Simulation summary

| formula | system | method | remark | result |
|---|---|---|---|---|
| Pt(CH3)(CO)2* → Pt(CH3)(CO)* + CO* on Pt(111) | - | harmonic transition-state theory on rev-vdW-DF2 | this method missed its lab check on barriers; a ligand is bound by another atom than usual | decadic logarithm of the forward rate coefficient in s⁻¹ at 200 °C 11.8; decadic logarithm of the forward rate coefficient in s⁻¹ at 300 °C 12.1; decadic logarithm of the forward rate coefficient in s⁻¹ at 400 °C 12.3 |
| elementary step (CH3)2NNH2* → CH3N(CH2)NH2* + H* on I-covered Mo(110) with 5.3 preadsorbed I atoms per nm² | simulation cell of 1.12 nm² in the surface plane | harmonic transition-state theory on RPBE//rev-vdW-DF2 | the barrier may be too high, as the path starts above the reactants' lowest state; may be too fast, as any rise to the separated fragments isn't counted; the reactant is unbound in this method, so this means little | decadic logarithm of the forward rate coefficient in s⁻¹ at 200 °C -1.5; decadic logarithm of the forward rate coefficient in s⁻¹ at 300 °C 0.8; decadic logarithm of the forward rate coefficient in s⁻¹ at 400 °C 2.5 |
| dissociation of adsorbed CH3OH to adsorbed CH3 and OH on the Ru(10-15) surface with CO preadsorbed at a coverage of 8.9 nm⁻² | simulation cell of 1.35 nm² in the surface plane | harmonic transition-state theory on r²SCAN+rVV10//rev-vdW-DF2 | the same calculation in rev-vdW-DF2 missed its lab check on clean surfaces' barriers; the layer rearranges into a higher form than its reference, and a lower one may exist; the search may have missed a lower arrangement of the layer | decadic logarithm of the forward rate coefficient in s⁻¹ at 200 °C -3.5; decadic logarithm of the forward rate coefficient in s⁻¹ at 300 °C -0.5; decadic logarithm of the forward rate coefficient in s⁻¹ at 400 °C 1.6; log10 of the reverse reaction rate per site in s⁻¹ at unit coverages and 300 °C -8.3; log10 of the reactive sticking coefficient at 300 °C, neglecting site blocking by the layer -7.8 |
| reaction Hf(CH3O)(MeCp)2(NH2)* → Hf(CH3O)(MeCp)2* + NH2* on Hf/N-terminated HfN(100) | - | harmonic transition-state theory on optB88-vdW//rev-vdW-DF2 | the same calculation in rev-vdW-DF2 missed its lab check on barriers | decadic logarithm of the forward rate coefficient in s⁻¹ at 200 °C 5.4; decadic logarithm of the forward rate coefficient in s⁻¹ at 300 °C 6.6; decadic logarithm of the forward rate coefficient in s⁻¹ at 400 °C 7.5; log10 of the reverse reaction rate per site in s⁻¹ at unit coverages and 300 °C 12.0 |
| reaction Ir(MeCp)(chd)* → Ir(cyclo[CH2CHCHCHCHCH])(MeCp)* + H* on Ir(211) precovered with 1.6 (MeCp) per nm² | 1.82 nm² cell, chd: 1,3-cyclohexadiene | harmonic transition-state theory on r²SCAN+rVV10//rev-vdW-DF2 | the same calculation in rev-vdW-DF2 missed its lab check on clean surfaces' barriers; an adsorbate's ring lies on the surface, and has nearly left its metal; may be too fast, as any rise to the separated fragments isn't counted | decadic logarithm of the forward rate coefficient in s⁻¹ at 200 °C 5.1; decadic logarithm of the forward rate coefficient in s⁻¹ at 300 °C 6.5; decadic logarithm of the forward rate coefficient in s⁻¹ at 400 °C 7.4 |
| dissociation of Al(Me-amd)(CH3)2* into Al(CH3)2* and Me-amd* on NiAl(100) with Al termination | Me-amd: N,N'-dimethylacetamidinate | harmonic transition-state theory on r²SCAN+rVV10//rev-vdW-DF2 | the same calculation in rev-vdW-DF2 missed its lab check on barriers; the barrier may be far too high, as the path may not begin at the reactant's lowest pose | decadic logarithm of the forward rate coefficient in s⁻¹ at 200 °C 4.4; decadic logarithm of the forward rate coefficient in s⁻¹ at 300 °C 6.2; decadic logarithm of the forward rate coefficient in s⁻¹ at 400 °C 7.4; log10 of the reverse reaction rate per site in s⁻¹ at unit coverages and 300 °C 6.3; log10 of the fraction of gas-phase collisions with the surface that lead to reaction at 300 °C 0.0 |
| dissociation of adsorbed HCOOH into adsorbed CHOH and O on Rh(111) with 1.3 preadsorbed Cp ligands per nm² | simulation cell of 1.57 nm² in the surface plane | harmonic transition-state theory on RPBE//rev-vdW-DF2 | - | decadic logarithm of the forward rate coefficient in s⁻¹ at 200 °C -1.0; decadic logarithm of the forward rate coefficient in s⁻¹ at 300 °C 1.2; decadic logarithm of the forward rate coefficient in s⁻¹ at 400 °C 2.8; log10 of the reverse reaction rate per site in s⁻¹ at unit coverages and 300 °C 5.9 |
| the reaction SiI2OCH(CH3)2* → CH3CH(CH3)O* + SiI2* on Si/Ti-terminated Ti5Si3(0001) | - | harmonic transition-state theory on r²SCAN+rVV10//rev-vdW-DF2 | the same calculation in rev-vdW-DF2 missed its lab check on barriers; run without spin, with rev-vdW-DF2's change with spin added; the program warned about an electronic state; the saddle has no imaginary mode on a rigid slab | decadic logarithm of the forward rate coefficient in s⁻¹ at 200 °C 0.3; decadic logarithm of the forward rate coefficient in s⁻¹ at 300 °C 2.6; decadic logarithm of the forward rate coefficient in s⁻¹ at 400 °C 4.1; log10 of the reverse reaction rate per site in s⁻¹ at unit coverages and 300 °C -7.9 |
| the reaction SiH2I2* → SiH2I* + I* on Ni/Si-terminated NiSi(111) precovered with 1.9 acac per nm² | 1.54 nm² cell, acac: acetylacetonate | harmonic transition-state theory on optB88-vdW//rev-vdW-DF2 | the same calculation in rev-vdW-DF2 missed its lab check on clean surfaces' barriers; no saddle was found on the path | decadic logarithm of the forward rate coefficient in s⁻¹ at 200 °C 11.3; decadic logarithm of the forward rate coefficient in s⁻¹ at 300 °C 11.7; decadic logarithm of the forward rate coefficient in s⁻¹ at 400 °C 11.9; log10 of the reverse reaction rate per site in s⁻¹ at unit coverages and 300 °C 1.5 |
| reaction Al(CH3CH(CH2)CH3)3* → Al(CH3CH(CH2)CH3)2* + CH3CH(CH2)CH3* on Al-terminated RuAl(100) precovered with 6.2 CO per nm² | simulation cell of 1.61 nm² in the surface plane | harmonic transition-state theory on rev-vdW-DF2 | this method missed its lab check on clean surfaces' barriers; the layer rearranges into a higher form than its reference, and a lower one may exist; an adsorbed state may be short-lived; the barrier may be far too high, as the path may not begin at the reactant's lowest pose; only an estimate, as no saddle converged; may be too fast, as any rise to the separated fragments isn't counted | decadic logarithm of the forward rate coefficient in s⁻¹ at 200 °C 0.6; decadic logarithm of the forward rate coefficient in s⁻¹ at 300 °C 2.8; decadic logarithm of the forward rate coefficient in s⁻¹ at 400 °C 4.3 |
| the reaction MoCl4* → MoCl3* + Cl* on Si-terminated Mo3Si(110) precovered with 7.4 CH3 per nm² | 1.35 nm² cell | harmonic transition-state theory on r²SCAN+rVV10//rev-vdW-DF2 | the same calculation in rev-vdW-DF2 missed its lab check on clean surfaces' barriers; the layer has a lower arrangement that the search missed; the layer rearranges into a higher form than its reference, and a lower one may exist; may be too fast, as any rise to the separated fragments isn't counted | decadic logarithm of the forward rate coefficient in s⁻¹ at 200 °C -4.3; decadic logarithm of the forward rate coefficient in s⁻¹ at 300 °C -1.9; decadic logarithm of the forward rate coefficient in s⁻¹ at 400 °C -0.3; log10 of the reactive sticking coefficient at 300 °C, neglecting site blocking by the layer -15.0 |
| reaction NiCp(NO)* → Ni(NO)* + (Cp)* on Si-terminated NiSi2(111) precovered with 5.2 I per nm² | simulation cell of 1.15 nm² in the surface plane | harmonic transition-state theory on RPBE//rev-vdW-DF2 | an adsorbed state may be short-lived; may be too fast, as any rise to the separated fragments isn't counted; the reactant is unbound in this method, so this means little | decadic logarithm of the forward rate coefficient in s⁻¹ at 200 °C 5.7; decadic logarithm of the forward rate coefficient in s⁻¹ at 300 °C 7.0; decadic logarithm of the forward rate coefficient in s⁻¹ at 400 °C 7.9 |
| the reaction TiCpCl3* → TiCl3* + (Cp)* on Al-terminated Al3Ti(110) precovered with 7.1 CH3 per nm² | 1.4 nm² cell | harmonic transition-state theory on rev-vdW-DF2 | this method missed its lab check on clean surfaces' barriers; an adsorbed state may be short-lived; the layer has a lower arrangement that the search missed; the program warned about an electronic state; the layer rearranges into a lower form than its reference; the search may have missed a lower arrangement of the layer; the layer is metastable; only an estimate, as no saddle converged; may be too fast, as any rise to the separated fragments isn't counted | decadic logarithm of the forward rate coefficient in s⁻¹ at 200 °C -24.0; decadic logarithm of the forward rate coefficient in s⁻¹ at 300 °C -17.4; decadic logarithm of the forward rate coefficient in s⁻¹ at 400 °C -12.9 |
| reaction H2* + F* → HF* + H* on Al-terminated D023-ZrAl3(110) | - | harmonic transition-state theory on rev-vdW-DF2 | this method missed its lab check on barriers; no saddle was found on the path | log10 of the forward rate constant in s⁻¹ at 200 °C, per site at unit coverages -5.4; log10 of the forward rate constant in s⁻¹ at 300 °C, per site at unit coverages -2.5; log10 of the forward rate constant in s⁻¹ at 400 °C, per site at unit coverages -0.5; log10 of the reverse reaction rate per site in s⁻¹ at unit coverages and 300 °C 12.1 |
| CH3CH(CH3)NCHCH3* → CH3CH(CH3)NCCH3* + H* on the Al-terminated Ni2Al3(10-11) surface | - | harmonic transition-state theory on RPBE//rev-vdW-DF2 | - | decadic logarithm of the forward rate coefficient in s⁻¹ at 200 °C 9.7; decadic logarithm of the forward rate coefficient in s⁻¹ at 300 °C 10.3; decadic logarithm of the forward rate coefficient in s⁻¹ at 400 °C 10.8; log10 of the reverse reaction rate per site in s⁻¹ at unit coverages and 300 °C 11.7; log10 of the fraction of gas-phase collisions with the surface that lead to reaction at 300 °C -0.2 |
| breakup of surface-bound CH3CCHCCH2 into an adsorbed CH3CCHCCH fragment and one hydrogen adatom on the scandium/silicon-terminated (010) face of ScSi (c the shortest axis, b the longest) | - | harmonic transition-state theory on optB88-vdW//rev-vdW-DF2 | the same calculation in rev-vdW-DF2 missed its lab check on barriers | decadic logarithm of the forward rate coefficient in s⁻¹ at 200 °C 5.4; decadic logarithm of the forward rate coefficient in s⁻¹ at 300 °C 6.9; decadic logarithm of the forward rate coefficient in s⁻¹ at 400 °C 7.9; log10 of the reverse reaction rate per site in s⁻¹ at unit coverages and 300 °C 5.8 |